First-principles data

- Li₂TaTe₂ (#115): PBE electronic density of states near the Fermi level (within about 0.2 eV) 0.804 states/eV per atom
- L12-ordered Fe₃Pt, -1.2% biaxial strain in the (001) plane: PBEsol electronic density of states near the Fermi level (within about 0.2 eV) 1.153 states/eV per atom, average band velocity magnitude at EF 3.135 10⁵ m/s, spin polarization ratio near the Fermi energy -40.09 %, maximum spin magnetic moment on a single atom 2.598 μ_B, strain energy Es 1.603 meV per atom, avg. in-plane stress (+ = tension) -1.573 GPa; vs experimental value: unstrained Fe3Pt (Cu3Au type, Pm-3m): ordered moment = 2.7 μB (for Fe, 4.2 K, atomically ordered)
- Zr2Ni (I4/mcm): LDA electronic density of states near the Fermi level (within about 0.2 eV) 1.026 states/eV per atom
- gray antimony (Sb), at 3 GPa: PBE (remark: doubtful) electronic density of states near the Fermi level (within about 0.2 eV) 0.142 states/eV per atom